Simulation summary

gas-phase reaction AlCl2(hfac) → AlCl2 + hfac, hfac: hexafluoroacetylacetonato | a collision-limit estimate on PBE0-D3(BJ) (remark: not checked against measurements) | upper bound on log10(k∞/s⁻¹) at 200 °C -40.2 | upper bound on log10(k∞/s⁻¹) at 300 °C -29.5 | upper bound on log10(k∞/s⁻¹) at 400 °C -21.9
Si(100)-(2×1), with one H on each dimer atom, etch step (*Ge)2(*GeH)SiH + H2O2(g) → (*Ge)(*GeH)SiH(OH) + *Ge(OH) (H2O2 breaking the Si-Ge back bond; Ge in place of three of the site's Si neighbours), 1.18 nm² cell | r2SCAN+rVV10 | ZPE correction to the adsorption energy before reaction 0.03 eV | ZPE correction to the reaction energy (separated reactants → product) 0.07 eV
the gas-phase ion-pair formation e⁻ + GaFBr → GaF⁺ + Br⁻ + e⁻ | r2SCAN-D4//ωB97X-D3(BJ) (remark: not checked against measurements) | thermochemical onset at 0 K 8.75 eV
the aqueous cleavage of the Ta-N bond of TaO(OH)2-NHTaO(OH)2 (a cluster model of the oxidised surface of a nitride of Ta) by HF2⁻, 3 further explicit waters, etchant at 1 mol/L, a path on which the metal first binds the new group | ωB97M-V/C-PCM//B3LYP-D4 (remark: this method missed its lab check; the change with temperature is unreliable; the metal has fewer neighbors than in many solids, so may react far more easily than its film; the metal may hold too few waters; ωB97M-V's barriers on metals are below measured ones; forms with a further bridge, which can be much lower, were left out) | base-10 logarithm of the per-bond Eyring rate in s⁻¹ at 80 °C and an etchant concentration of 1 mol L⁻¹ 4.4
a-In–Ga–Zn–O with cation ratio In:Ga:Zn = 4:1:1, O atom (bonded to 3 In; 3.13 Å from the defect) at an O vacancy holding two H (charge 0; as two H on metals; the missing O was bonded to 3 In and 1 Ga; nearest metals In at 2.2 Å, In at 2.2 Å, In at 2.2 Å, Ga at 2.3 Å and In at 3.1 Å) | r2SCAN meta-GGA (remark: not checked against measurements; a learned potential made the glass; with the core hole its sign may differ) | initial-state O 1s core-level binding energy shift relative to the O average in the defect-free film -0.41 eV | O 1s BE shift (initial state only, same atom, defective minus pristine) 0.07 eV
SiO₂(101) (α-cristobalite, 4.9 single silanols/nm²), band of the rock of CH3 bonded to C (the 2nd highest in wavenumber of 4 such; 4 modes per cell) at the reacting site after the step O-H* + Mo(NtBu)2(NMe2)2 → O-Mo(NtBu)2(NMe2)* + HNMe2, lateral cell size 1.6 nm² | DFT (PBEsol) (remark: not checked against measurements; the product may have lower forms; rough, from few k-points) | I_IR per cell (in-plane, x + y) 5.9 km/mol
amorphous In-Ga-Zn oxide (In:Ga:Zn = 5:1:6), Zn atom (neighbours O at 1.98, 2.07, 2.08 and 2.15 Å; H at 1.75 Å; nearest metal In at 2.97 Å; 1.75 Å from the defect) at an O vacancy holding two H (charge 0; as two H on metals; the missing O was bonded to 2 In and 1 Ga; nearest metals Ga at 1.8 Å, In at 2.1 Å, Zn at 3.0 Å, In at 3.2 Å and Zn at 3.4 Å) | LAK on r2SCAN geometries (remark: such values missed their lab check; a learned potential made the glass; includes a lasting rearrangement of the glass) | ⁶⁷Zn C_Q -5.5 MHz | asymmetry parameter of the nuclear quadrupole interaction 0.77
isolated Co adatom on two pseudomorphic Cu layers grown on Co(0001) | r2SCAN+rVV10 (remark: not checked against measurements; the added element's arrangement is assumed) | surface migration energy by the hopping mechanism, easiest direction 0.017 eV
isolated system of one neutral helium atom and one neutral barium atom, lowest state found, E(AB) − E(A) − E(B) | scalar-relativistic r2SCAN (remark: not checked against measurements) | interaction potential at an internuclear distance of 0.1 Å 7460.1 eV | interaction potential at an internuclear distance of 0.125 Å 5173.3 eV | interaction potential at an internuclear distance of 0.15 Å 3794.6 eV | interaction potential at an internuclear distance of 0.2 Å 2260.6 eV | interaction potential at an internuclear distance of 0.25 Å 1442.0 eV | interaction potential at an internuclear distance of 0.3 Å 963.1 eV
gaseous GaBrI, name: bromoiodogallium | ωB97M-V//ωB97X-D3(BJ) | E(cation//cation) − E(cation//neutral) -1.02 eV | ΔE_relax (anion, neutral geometry → anion geometry) -0.70 eV
wurtzite-structure AlN containing 16.7 at.% gallium and 16.7 at.% gadolinium relative to total cations, zero stress, one Al₃₂Ga₈Gd₈N₄₈ special quasirandom structure (SQS) | r2SCAN+rVV10 (remark: this method missed its lab check) | thickness-mode electromechanical coupling coefficient kt² 6.7 %
bare Ru(0001), bis(cyclopentadienyl)dihydridomolybdenum adsorbed, 1.01 nm² cell | r2SCAN+rVV10 (remark: crowded by its periodic images; the adsorbed molecule has a nearly broken bond) | molecular E_ads, negative for exothermic adsorption -4.31 eV
layered hexagonal phase of AlN containing calcium at 8.33% and silicon at 8.33% of the cation sites, constrained to stay flat, epitaxially strained to the (0001) plane of the wurtzite phase at 0% biaxial strain, single Al₄₀Ca₄Si₄N₄₈ SQS | DFT-LDA (remark: not checked against measurements) | energy relative to the wz film 426.3 meV per formula unit
pristine TiN(100), surface Ti atom (bonded to 5 N, and to F of the adsorbate; 0.1 Å above the adsorbate-free surface's top heavy atom) beside adsorbed atomic F, surface concentration Γ = 0.86 nm⁻² | r2SCAN+rVV10 | shortest Ti–N bond length 2.13 Å | largest bonded Ti–N distance 2.26 Å | length of the Ti-F bond to the adsorbed species 1.82 Å
a-In–Ga–Zn–O with cation ratio In:Ga:Zn = 10:1:1, O atom (bonded to 3 In and 1 Zn; 3.09 Å from the defect) at interstitial H (charge -1; as H on metal; nearest metals Zn at 1.8 Å, In at 2.0 Å, In at 2.1 Å, Zn at 3.2 Å and In at 3.3 Å) | r2SCAN meta-GGA (remark: not checked against measurements; a learned potential made the glass; usually not the lowest form at this charge; without the cell's charged background, about 0.2 eV higher per unit of positive charge; with the core hole its sign may differ) | initial-state O 1s core-level binding energy shift relative to the O average in the defect-free film 0.12 eV | O 1s BE shift (initial state only, same atom, defective minus pristine) -0.04 eV
the aqueous conversion of [Mn(OH)(H2O)5]⁺ (octahedral, sextet) to [Mn(OH)(H2O)3]⁺ (tetrahedral, sextet), balanced by liquid water | ωB97M-V/SMD//B3LYP-D4 with no outer waters (remark: not checked against measurements) | standard ΔG at 25 °C 22.2 kJ mol⁻¹
a-In–Ga–Zn–O with cation ratio In:Ga:Zn = 1:4:1, Ga atom (bonded to 4 O; 3.89 Å from the defect) at interstitial H (charge +1; as a hydroxyl; nearest metals Ga at 2.4 Å, Ga at 2.5 Å, Ga at 2.6 Å, Ga at 2.6 Å and In at 2.7 Å) | HSE06 on r2SCAN geometries (remark: such values missed their lab check; a learned potential made the glass) | quadrupole interaction constant C_Q of the ⁷¹Ga nucleus 25.3 MHz
Al₂O₃ on the cation-terminated (001) face of In₀.₅Ga₀.₅As, O vacancy (charge 0; 5.8 Å into the amorphous Al2O3 from the interface; nearest its centre are Al at 1.4 Å, Al at 1.7 Å and O at 2.6 Å) in a stack | PBEsol on HSE06 geometries (remark: atoms' shifts narrowly missed their lab check; one small model of the interface; the alloy is an ordered stand-in) | initial-state O 1s XPS shift produced by the defect at a single atomic site 3.2 Å from its center -0.07 eV | initial-state O 1s XPS shift produced by the defect at a single atomic site 3.3 Å from its center 0.46 eV | initial-state Al 2p XPS shift produced by the defect at a single atomic site 3.7 Å from its center 0.15 eV | initial-state Al 2p XPS shift produced by the defect at a single atomic site 3.8 Å from its center 0.15 eV | initial-state Al 2p XPS shift produced by the defect at a single atomic site 4.0 Å from its center -0.02 eV
TiBr4 adsorbed on Si0.5Ge0.5(100)-(2×1), with one H on each dimer atom, coverage 0.82 per nm², intact | r2SCAN+rVV10 (remark: one random arrangement of the alloy) | shortest adsorbate-surface Ti(ads)···H(surf) contact (non-bonded) 3.01 Å | largest adsorption-induced change in Br-Ti bond length 0.007 Å
Pt7Cu (Fm-3m) | RPBE (remark: not checked against measurements) | Fermi surface area (both spin channels included) 59.8 Å⁻² | Fermi velocity averaged over the Fermi surface 5.02 ×10⁵ m/s | Fermi-level DOS per atom 1.40 states/(eV atom)
clean cubic TaN(100) in a distorted geometry, Cl atom (bonded to Ta of the surface; Cl-surface Ta 2.41 Å) of reacted Cl2 (split into 2 × Cl (on Ta)), surface concentration Γ = 0.65 nm⁻² | r2SCAN ΔSCF on r2SCAN+rVV10 geometries (remark: not checked against measurements; the thin slab distorts; the surface is metastable, as it has a lower form; the slab is probably too thin, so it may be 0.4 eV off; other products may be lower) | Cl 2p3/2 BE shift vs. Cl bound to Cl in Cl₂(g), with the adsorbate-free surface's work function added -6.15 eV | initial-state term of ΔE_B(Cl 2p3/2) relative to Cl bonded to Cl in gaseous Cl₂ (adsorbate-free work function φ added to the surface E_B) -3.10 eV | ΔBE_final-state(Cl 2p3/2) relative to Cl bonded to Cl in Cl₂(g) after adding Φ of the adsorbate-free surface -3.05 eV
Mn segregated to the coincidence interface between Mo(001) and TiN(001), on the most loosely packed Mo site, 0.79 nm²/solute, 8:9 matched surface cells, rotated 45°, TiN strained by -0.7%/-0.7% | r2SCAN meta-GGA (remark: not checked against measurements; an idealized interface, with no sites tried inside the TiN) | ΔE_seg (bulk Mo substitutional reference, negative = exothermic segregation) -0.04 eV
the gas-phase reaction Rh(EtCp)(chd) → Rh(chd) + EtCp, chd: 1,3-cyclohexadiene | RPBE//PBE0-D3(BJ) (remark: not checked against measurements; a structure keeps a stray imaginary mode) | 298 K enthalpy of reaction 358.4 kJ mol⁻¹
intermediate in the gas-phase formation of MoO₂ClI and AlCl₂I from MoO₂I₂ and AlCl₃ via ligand exchange, 2S+1 = 1, both reactant-side and product-side bonds present | r2SCAN-D4//ωB97X-D3(BJ) (remark: not checked against measurements) | H(298 K) − ΣH(free reactants, 298 K) -33.4 kJ mol⁻¹